DFT results

Within r²SCAN+U, VTiSc₂O₆ in R3 is found to have an elastic constant (C11) of 318 GPa, an elastic constant (C12) of 158 GPa, an elastic constant (C13) of 124 GPa, an elastic constant (C33) of 262 GPa, an elastic constant (C44) of 95.8 GPa and an elastic constant (C14) of -1.2 GPa.

Within r2SCAN, PtZr₄Si in P4/mcc is found to have a bulk modulus of 137 GPa.